Computed values

Crystal, Space group, Method, Remark, Result, measured
Ti₅Si₃ (10-10) with a Pd₇Se₄ (010) overlayer, -, r2SCAN+rVV10, -, work of separation 4.18 J m-2; minimum interfacial distance 2.29 Å; contact potential difference (CPD) 1.51 eV, -
"ZnO–MgₓZn₁₋ₓO (x = 0.375) heterointerface, strained to ZnO (10−10)", -, HSE06 + SOC, -, conduction band discontinuity ΔE_c (positive if higher in the second layer) 0.490 eV; calculated E_g(first layer) 2.47 eV; calculated E_g(second layer) 3.31 eV, -
single-layer PbI₂ in contact with Bi (0001), -, r2SCAN+rVV10, -, unrelaxed work of separation W_sep 0.241 J m-2; interface distance d 3.16 Å; contact work function 4.16 eV; vacuum level (VL) shift due to the added sheet -0.107 eV, -
Imm2 SrSi6N8(100) on Cmcm SnSe(010), -, r2SCAN+rVV10, -, work of separation 0.707 J m-2; minimum interfacial distance 2.11 Å; interfacial dipole 0.399 eV, -
NbAu₂ (10-10)/GdVO₄ (100) stack, -, r2SCAN+rVV10 with HSE06 band edges, this method failed a lab check: a barrier's change between two metals on one substrate; 4f levels left out, electron Schottky barrier 0.402 eV; hole Schottky barrier 4.06 eV, -
CdZr gate on amorphous SiO₂, -, r2SCAN with HSE06 band edges, a learned potential made the glass; doubtful, hole Schottky barrier 5.45 eV, -
Fe₂O₃ (0001) with a TaN (11-20) (P-6m2) overlayer, -, r2SCAN+rVV10, -, minimum interfacial distance 1.90 Å; interfacial dipole 1.19 eV, -
"Cmcm TaB(001) on Cmcm NbB(001), fit 3", -, r2SCAN+rVV10, -, work of separation 7.59 J m-2; minimum interfacial distance 1.89 Å; contact potential difference (CPD) 0.235 eV, -
Cd–ZnTe (001) interface, -, r2SCAN with HSE06 band edges, this method failed a lab check: a barrier's change between two contacts on one III–V crystal; this method failed a lab check: a barrier's change between two nitrides or other such compounds on Si or Ge, electron Schottky barrier 1.15 eV; hole Schottky barrier 0.810 eV, -
Nb₃Pt (100) with a ScS (100) overlayer, -, r2SCAN+rVV10, -, work of separation 2.27 J m-2; minimum interfacial distance 2.66 Å; contact potential difference (CPD) -1.65 eV, -
Cu (100) with a CuAu₃ (100) overlayer, -, r2SCAN+rVV10, -, work of separation 3.21 J m-2; minimum interfacial distance 2.45 Å; contact potential difference (CPD) 0.352 eV, -
CuInO₂ (01-12) with a ZnTe (110) overlayer, -, r2SCAN+rVV10, -, work of separation 0.859 J m-2; minimum interfacial distance 2.04 Å; interfacial dipole 0.528 eV, -
ZnSe (110) with a Ga₇Te₁₀ (01-12) overlayer, -, r2SCAN+rVV10, -, work of separation 0.316 J m-2; minimum interfacial distance 2.57 Å; interfacial dipole -0.0659 eV, -
AgAlTe₂ (110)/rhombohedral GeTe (11-20) heterostructure, -, r2SCAN+rVV10 with HSE06 band edges, -, valence band discontinuity ΔE_v (positive if higher in the film) -0.716 eV; conduction band discontinuity ΔE_c (positive if higher in the film) 0.540 eV, -
Ba₂ZnSb₂ (011) with a Ba₃GeO (010) overlayer, -, r2SCAN+rVV10, -, work of separation 0.845 J m-2; minimum interfacial distance 2.48 Å; interfacial dipole -1.57 eV, -
delta′-strontium metasilicate, -, r2SCAN meta-GGA, -, formation energy from the elements -3.25 eV/atom, SrSiO3 (C2/c): formation enthalpy -1633.9 kJ/mol (298 K)
LiZnP (110) with a ZrPtGe (100) overlayer, -, r2SCAN+rVV10, this method failed a lab check: work of separation, work of separation 2.30 J m-2, -
ZrSe₃ (001)/AlInP₂ (001) [zincblende (100)] heterostructure, -, r2SCAN+rVV10 with HSE06 band edges, -, valence band discontinuity ΔE_v (positive if higher in the film) -0.219 eV; conduction band discontinuity ΔE_c (positive if higher in the film) -1.46 eV, -
BaZrO₃ (100) with a PbZrO₃ (001) overlayer, -, r2SCAN+rVV10, -, work of separation 2.72 J m-2; minimum interfacial distance 2.09 Å; interfacial dipole 1.62 eV, -
InP (110) with a Cu₆Sn₅ (100) overlayer, -, r2SCAN+rVV10, -, minimum interfacial distance 2.25 Å; interfacial dipole -0.0615 eV, -
"YPtSb (100)/KCl (100) heterostructure, coincidence cell 2", -, r2SCAN+rVV10 with HSE06 band edges, -, valence band discontinuity ΔE_v (positive if higher in the film) 5.55 eV; conduction band discontinuity ΔE_c (positive if higher in the film) -0.397 eV, -
Fm-3m LiF(100) on P-4m2 AlGaAs2(001) [zincblende (100)], -, r2SCAN+rVV10, -, work of separation 0.347 J m-2; minimum interfacial distance 2.20 Å; interfacial dipole -1.58 eV, -
hexagonal La (0001) with a Pd₃Sn (111) overlayer, -, r2SCAN+rVV10, -, work of separation 2.96 J m-2; minimum interfacial distance 2.69 Å; contact potential difference (CPD) 1.35 eV, -
InAs/In0.625Al0.375As on InAs(001), -, HSE06 + SOC, -, conduction band discontinuity ΔE_c (positive if higher in the second layer) 0.471 eV; valence band discontinuity ΔE_v (positive if higher in the first layer) 0.0742 eV; calculated E_g(first layer) 0.300 eV; calculated E_g(second layer) 0.845 eV, -
LiI (110) with a NiSi₂ (110) overlayer, -, r2SCAN+rVV10, this method failed a lab check: work of separation, work of separation 0.337 J m-2, -
"InₓGa₁₋ₓAs (x = 0.25)–Al₀.₃₇₅Ga₀.₆₂₅As₀.₉₃₇₅Sb₀.₀₆₂₅ heterointerface, strained to GaAs (001)", -, HSE06 + SOC, -, conduction band discontinuity ΔE_c (positive if higher in the second layer) 0.512 eV; valence band discontinuity ΔE_v (positive if higher in the first layer) 0.190 eV; calculated E_g(first layer) 0.950 eV; calculated E_g(second layer) 1.65 eV, -
RbI (110) with a MnBi (10-10) overlayer, -, r2SCAN+rVV10, this method failed a lab check: work of separation, work of separation 0.204 J m-2, -
aluminum (Al), Fm-3m, r2SCAN meta-GGA, -, G 42 GPa; tensile modulus 110 GPa, "shear modulus 26 GPa (typical value), Young's modulus 70 GPa (fcc)"
ThO₂ (110)/CuInS₂ (110) heterostructure, -, r2SCAN+rVV10 with HSE06 band edges, -, valence band discontinuity ΔE_v (positive if higher in the film) -2.78 eV; conduction band discontinuity ΔE_c (positive if higher in the film) 2.06 eV, -
SiO₂ (100) (P4₁2₁2)/RbLuO₂ (10-14) heterostructure, -, r2SCAN+rVV10 with HSE06 band edges, -, valence band discontinuity ΔE_v (positive if higher in the film) -3.43 eV; conduction band discontinuity ΔE_c (positive if higher in the film) -1.04 eV, -
ZrIn3, I4/mmm, r2SCAN meta-GGA, -, bulk modulus 85 GPa, -
Si (110)/Bi₂S₃ (100) heterostructure, -, r2SCAN+rVV10 with HSE06 band edges, -, valence band discontinuity ΔE_v (positive if higher in the film) 0.588 eV; conduction band discontinuity ΔE_c (positive if higher in the film) 0.0776 eV, -